Task: estimate the r²SCAN result for monoclinic Ni-Al-Sn compound Ni$_8$Al$_2$Sn [C2/m].
Answer: atomic volume 12 Å³/atom